First-principles data

Sr2Eu2As2O in #139 was studied in r²SCAN+rVV10, where its site moments (Eu) equals 6.60 μB, its site moments (As) equals -0.06 μB and its site moments (O) equals -0.08 μB.